{"formula": "MgO", "sg": "Fm-3m", "case": "B on Mg's site next to F on O's site, charge -1, C1 but nearly Cs symmetry", "xc": "r2SCAN meta-GGA", "boron–oxygen bond distance in the defect center [Å]": 1.418, "average distance between the defect F atom and 2 neighboring Mg atoms [Å]": 1.901, "net integrated spin magnetization [μB]": 1}